Computed values

Q: What does r²SCAN-D4//ωB97X-D3(BJ) give for the gas-phase dissociative ionization e⁻ + SiH3(iPr-amd) → SiH2(iPr-amd)⁺ + H + 2 e⁻ (iPr-amd: N,N'-diisopropylacetamidinato) (remark: not checked against measurements)?
A: The minimum energy thermochemically required for the reaction at 0 K is 7.88 eV.

Task: estimate the r²SCAN result for Zr on Si's site next to interstitial H in alpha-quartz SiO2 (P3221) (charge -1, C1 symmetry, local vibrational mode: the 2nd highest of 4).
Answer: harmonic vibrational wavenumber 1386 cm^-1 and ω<sub>harm</sub> (72-site cell, 1 k-point) 1424 cm^-1

Q: What does rev-vdW-DF2//r²SCAN+rVV10 give for the reaction O-H* + Sn(NMe2)4 → O-Sn(NMe2)3* + HNMe2 (first ligand exchange) on hydroxylated rutile SnO<sub>2</sub>(110) with 4.7 on-top OH and 4.7 bridging OH per square nanometre (1.29 nm² slab cell) (remark: not checked against measurements; charge probably enters the slab's conduction band, so it's sensitive to the k-mesh and method; sensitive to the slab's thickness)?
A: The ΔE<sub>rxn</sub> from the separated reactants to the separated products, at the most favourable site found is -1.05 eV.

Q: What does PBE0-D3(BJ) give for gaseous Be(OiPr)2?
A: The r(Be-O) between the central atom and the ligand is 1.415 Å, the IAO charge on the central Be is 1.65 e and the Q<sub>Bader</sub> of the central Be is 1.72 e.

Q: What does PBEsol ΔSCF on r²SCAN+rVV10 geometries give for a surface Ga atom (bonded to 3 O, and to N of the adsorbate; 0.1 Å below the adsorbate-free surface's top heavy atom) beside the adsorbed product of the step SiMe3(NMe2) → SiMe3* + NMe2* on bare (010)-oriented β-Ga<sub>2</sub>O<sub>3</sub> surface (coverage 0.73 × 10¹⁴ cm⁻²) (remark: its lab check passed, but had no case like this; the surface is metastable, as it has a lower form; its calibration, in a metal, may not carry over; the product may have lower forms)?
A: The BE(Ga 2p3/2) relative to E<sub>vac</sub> of the surface prior to adsorption (single-line experimental calibration) is 1122.69 eV.

Task: estimate the harmonic transition-state theory on rev-vdW-DF2 result for Ta(NH<sub>2</sub>)F<sub>2</sub>* + H* → Ta(NH<sub>2</sub>)F* + HF* on the N-terminated ε-TaN(10-11) surface (remark: this method missed its lab check on barriers; freeing the products takes more than this barrier; a reactant or product has no intact minimum).
Answer: log10(k<sub>f</sub>/s⁻¹) at 200 °C, per site at unit coverages -15.6, log10(k<sub>f</sub>/s⁻¹) at 300 °C, per site at unit coverages -10.5 and log10(k<sub>f</sub>/s⁻¹) at 400 °C, per site at unit coverages -6.9

Q: What does transition-state theory on r²SCAN+rVV10 give for one HF molecule in amorphous Si-O-C network in which 9% of the atoms are C and none are H (model stoichiometry Si<sub>42</sub>C<sub>10</sub>O<sub>64</sub>) (passing through a ring of 10 Si, 1 C and 9 O at one periodic cell's bottleneck, centred 2.41 Å from the nearest atom of the undisturbed structure, closest contact 1.63 Å between H of the gas and O of the glass) (remark: not checked against measurements; the glass is a bond-switching model; for the intact gas, which may also react with the glass; one of the path's saddles is unconfirmed, so the barrier may be too low; uncertain by an order of magnitude or more; a real film may be far more permeable)?
A: The log10 permeability coefficient (mol m⁻¹ s⁻¹ Pa⁻¹) for that cell at 200 °C, dilute gas is -13.4, the log10 permeability coefficient (mol m⁻¹ s⁻¹ Pa⁻¹) for that cell at 400 °C, dilute gas is -13.9 and the log10 permeability coefficient (mol m⁻¹ s⁻¹ Pa⁻¹) for that cell at 900 °C, dilute gas is -14.2.

Task: estimate the scalar-relativistic Hartree-Fock result for an isolated pair of neutral Zn and Ga atoms (lowest electronic state found, relative to the separate atoms) (remark: not checked against measurements).
Answer: two-body interaction energy at 1.2 Å separation 39.70 eV, two-body interaction energy at 1.3 Å separation 25.86 eV, two-body interaction energy at 1.4 Å separation 17.25 eV, two-body interaction energy at 1.5 Å separation 11.74 eV, two-body interaction energy at 1.6 Å separation 8.149 eV and two-body interaction energy at 1.8 Å separation 4.198 eV

Q: What does LAK on r²SCAN geometries give for an O atom (bonded to 1 In, 1 Ga and 2 Zn; 2.82 Å from the defect) at interstitial H (charge -1; as a hydroxyl; nearest metals Zn at 2.5 Å, Zn at 2.6 Å, Ga at 2.7 Å, In at 2.8 Å and Ga at 3.0 Å) in amorphous 2:1:1 indium-gallium-zinc oxide (remark: such values missed their lab check; a learned potential made the glass; the structure isn't a minimum in HSE06; metals trap two of the electrons, and in HSE06 such forms are almost never as stable as charge +1; includes a lasting rearrangement of the glass)?
A: The ¹⁷O quadrupole coupling constant (C_Q) is 2.96 MHz.

Task: estimate the r²SCAN+rVV10//rev-vdW-DF2 result for Cp adsorbed on Rh(111) (remark: the same calculation in rev-vdW-DF2 missed its lab check; the slab's lower magnetic state isn't used).
Answer: formation energy w.r.t. CH<sub>4</sub>(g) + H<sub>2</sub>(g) 4.01 eV

Task: estimate the ωB97X-D3(BJ) result for gaseous SnHI⁺ (doublet, cation of: hydridoiodotin).
Answer: ω_1 (harmonic, 3 modes in ascending order) 251 cm^-1, ω_2 (harmonic, 3 modes in ascending order) 442 cm^-1 and ω_3 (harmonic, 3 modes in ascending order) 1764 cm^-1

Q: What does r²SCAN give for amorphous Ta<sub>2</sub>N (spin polarization not included) (remark: not checked against measurements; a learned potential made the glass)?
A: The ρ is 14.87 g/cm³ and the density of states at the Fermi level is 0.42 states/(eV atom).

Task: estimate the r²SCAN+rVV10 result for Ca-Ti co-doped wurtzite GaN with 16.7% Ca and 16.7% Ti on the cation sites ((0001) epitaxial film, 0% biaxial strain, alloy modeled by one Ga<sub>32</sub>Ca<sub>8</sub>Ti<sub>8</sub>N<sub>48</sub> SQS) (remark: this method missed its lab check).
Answer: ε<sub>∞</sub> perpendicular to c 6.03 and ε∞ (E ∥ c) 6.17

Q: What does transition-state theory on rev-vdW-DF2//r²SCAN+rVV10 give for the reaction Ge (second layer) + Si (top layer) → Ge (top layer) + Si (second layer) (direct exchange between the top two layers; the two bonded atoms swap places directly, with no adatom or vacancy to help) on Cl-covered Si(001)-2×1, strained by −1.5% in its plane (2.29 nm² cell) (remark: not checked against measurements)?
A: The lg(k/s⁻¹) at 400 °C is -10.0, the lg(k/s⁻¹) at 600 °C is -4.6, the lg(k/s⁻¹) at 800 °C is -1.2 and the lg(k/s⁻¹) at 1000 °C is 1.1.

Q: What does rev-vdW-DF2 give for cyclo[CH<sub>2</sub>CH<sub>2</sub>CH<sub>2</sub>CH<sub>2</sub>CH<sub>2</sub>]* → cyclo[CH<sub>2</sub>CH<sub>2</sub>CH<sub>2</sub>CH<sub>2</sub>CH]* + H* on Si-terminated IrSi(011) (b < a < c)?
A: The d<sub>TS</sub>(C-H), breaking bond is 1.44 Å, the magnitude of the TS imaginary frequency with the slab atoms held fixed is 1192 cm^-1, the net Bader charge of the adsorbate at the transition state is -0.26 e and the change in forward activation energy on including zero-point energy is -0.13 eV.

Task: estimate the r²SCAN+rVV10 result for W(NtBu)2(NMe2)2 adsorbed on hydroxylated monoclinic HfO2(-111), with 2.3 terminal OH, 2.3 bridging OH and 2.3 H2O per nm² (undissociated, 0.57 molecules/nm²).
Answer: Bader charge on the adsorbate (net, positive for electron loss) 0.10 e and adsorbate-induced shift of the vacuum level -0.83 eV

Q: What does r²SCAN give for Co at the coincidence interface of Ru(0001) with N-terminated wurtzite AlN(000-1) (one solute atom per 0.76 nm², matched at 4:3 surface cells, rotated by 30°, AlN strained by 0.5% and 0.5%) (remark: this method missed its lab check; an idealized interface, with no sites tried inside the AlN; includes a transfer of charge that parted faces wouldn't have)?
A: The Δ(2γ_int) per solute atom in the Rice-Wang model, solute on the AlN fracture surface (negative = embrittling) is -1.06 eV and the segregation-induced change in W<sub>sep</sub> per unit area (solute staying on the AlN fracture surface) is -0.22 J/m2.

Q: What does ωB97M-V//ωB97X-D3(BJ) give for the reaction Se(SH)(g) + e⁻ → Se(g) + SH⁺(g) + 2e⁻ (remark: not checked against measurements)?
A: The minimum energy thermochemically required for the reaction at 0 K is 13.07 eV.

Task: estimate the GGA-PBEsol result for a periodic stack of TiO<sub>2</sub> and SnO<sub>2</sub> (001) layers sharing one rutile lattice (3 and 1 cation planes in turn, stress-free, space group Imma) (remark: not checked against measurements).
Answer: lowest Γ-point optical phonon frequency (24-atom cell, no LO-TO splitting) 53 cm^-1 and highest zone-centre optical phonon frequency in the 24-atom cell without LO-TO splitting 784 cm^-1

Task: estimate the a collision-limit estimate on PBE0-D3(BJ) result for the gas-phase reaction TeH(NEt2) → TeH + NEt2 (remark: not checked against measurements; spin-orbit coupling is treated only roughly).
Answer: log₁₀ of the upper-bound high-pressure-limit rate coefficient in s⁻¹ at 200 °C 0.7, log₁₀ of the upper-bound high-pressure-limit rate coefficient in s⁻¹ at 300 °C 3.7 and log₁₀ of the upper-bound high-pressure-limit rate coefficient in s⁻¹ at 400 °C 5.7

Q: What does harmonic transition-state theory on RPBE//rev-vdW-DF2 give for *SiH<sub>2</sub>F → *SiHF + *H on TaSi<sub>2</sub>(10-12) (Si-terminated) (remark: the surface itself rearranges)?
A: The base-10 logarithm of the forward reaction rate constant in s⁻¹ at 200 °C is 10.1, the base-10 logarithm of the forward reaction rate constant in s⁻¹ at 300 °C is 10.6, the base-10 logarithm of the forward reaction rate constant in s⁻¹ at 400 °C is 10.9 and the log10 of the reverse rate coefficient in s⁻¹ per surface site at 300 °C, for unit coverages of the reacting species is 8.6.

Task: estimate the GGA-PBEsol result for the point defect Br<sub>i</sub> in diamond-cubic Ge (Fd-3m, no. 227) (minimum-energy geometry along the jump path) (remark: the same calculation in r2SCAN missed its lab check).
Answer: defect relaxation volume in charge state +1 at E<sub>F</sub> = E<sub>VBM</sub> 30.8 Å^3 and relaxation volume for q = +1, E<sub>F</sub> at the CBM 37.9 Å^3

Task: estimate the HSE result for In-La co-doped wurtzite AlN with 8.33% In and 8.33% La on the cation sites (no applied stress, one SQS realization with cell contents Al<sub>40</sub>In<sub>4</sub>La<sub>4</sub>N<sub>48</sub>, uniformly poled (one domain)) (remark: the same calculation in r2SCAN+rVV10 missed its lab check).
Answer: d<sub>33</sub> 6.3 pm/V, d<sub>31</sub> -2.7 pm/V, d<sub>15</sub> -5.1 pm/V and d33,f (clamped film, along c) 4.47 pm/V

Task: estimate the HISS result for interstitial H in amorphous In-Zn oxide (In:Zn = 1:1) (162-atom sample no. 2, Fermi level at the conduction band minimum, against ½H2) (remark: a learned potential made the glass; not checked against measurements).
Answer: lowest defect formation energy over all sites, charge state +1 -1.12 eV and formation energy E<sub>f</sub> at the most favorable site for charge -1, with the -1 state restricted to the hydride 0.52 eV

Task: estimate the LAK + Landauer transport result for the Σ9 (114)[1-10] symmetric tilt grain boundary in CsCl-type RhAl (remark: the same calculation in r2SCAN missed its lab check on pure metals' clean boundaries).
Answer: AR 3.81 fΩ m², electron reflection coefficient R (mean) 62.4 % and Landauer conductance per unit area 0.1640 ×10¹⁵ S/m²

Task: estimate the optB88-vdW//r²SCAN+rVV10 result for the reaction [C5H4N]* + Mo(PhEt)2 → [C5H4N]Mo(PhEt)* + PhEt (Mo(PhEt)2 = bis(ethylbenzene)molybdenum) at a full inhibitor layer of pyridine (bound by pyridine → C5H4N* + ½ H2; 4.5 per nm²) on clean TiN(100) surface (lateral cell area: 1.78 nm²) (remark: not checked against measurements; a structure isn't fully relaxed; from a constrained structure, not a true saddle).
Answer: saddle-point energy relative to the isolated reactants 5.19 eV

Q: What does HSE06 on r²SCAN geometries give for an O atom (bonded to 2 Ga and 1 Zn; 3.34 Å from the defect) at interstitial H (charge +1; as a hydroxyl; nearest metals In at 2.4 Å, In at 2.6 Å, Ga at 2.9 Å, Ga at 3.0 Å and Zn at 3.2 Å) in low-density amorphous structure of InGaZnO<sub>4</sub> at 5.24 grams per cubic centimetre (remark: such values missed their lab check; a learned potential made the glass)?
A: The ¹⁷O quadrupole coupling constant (C_Q) is -4.98 MHz.

Task: estimate the r²SCAN result for a Zn atom (bonded to 4 O at 1.93 to 2.09 Å) in amorphous 5:1:6 indium-gallium-zinc oxide (quenched structure 3, no defects) (remark: such values missed their lab check; a learned potential made the glass).
Answer: QCC C_Q for Zn-67 -17.2 MHz and quadrupole asymmetry parameter η 0.47

Q: What does r²SCAN + Boltzmann transport give for CaNiN (P42/mmc) (remark: this method missed its lab check)?
A: The phonon-limited electron mean free path at 295 K along the a axis, calculated as ρλ divided by the phonon-limited resistivity is 35.1 nm, the λ<sub>c</sub> at 295 K, electron mean free path from (ρλ)_c/ρ<sub>ph</sub>,c is 29.7 nm, the electron mean free path along [100], weighted by contribution to the current, at 295 K is 36.3 nm and the electron mean free path along [001], weighted by contribution to the current, at 295 K is 32.1 nm.

Task: estimate the rev-vdW-DF2 result for BF<sub>3</sub>* → BF<sub>2</sub>* + F* on W(110) (remark: not checked against measurements).
Answer: ΔE of reaction with adsorbates at infinite separation 0.15 eV

Q: What does rev-vdW-DF2 give for the reaction acac* → CH3C(O)CHC(CH2)O* + H* on Si-terminated CoSi2(111) (acac: acetylacetonate)?
A: The d<sub>TS</sub>(C-H), breaking bond is 1.60 Å, the magnitude of the TS imaginary frequency with the slab atoms held fixed is 874 cm^-1, the net Bader charge of the adsorbate at the transition state is -1.44 e and the change in forward activation energy on including zero-point energy is -0.16 eV.

Task: estimate the HSE06-D3(BJ)//r²SCAN+rVV10 with a ωB97M-V cluster correction result for the etch step (*Si)(*SiH)2SiH + HCl(g) → (*Si)(*SiH)2SiCl + H2(g) (HCl replacing H) on hydrogen-terminated silicon (110) with one Si-H bond per top-layer atom (periodic slab with a lateral area of 1.25 nm²) (remark: r2SCAN+rVV10 missed its lab check on barriers; includes a rearrangement after desorption).
Answer: ΔE<sub>overall</sub> (maximum of later-state minus earlier-state energy, incl. desorption) 1.55 eV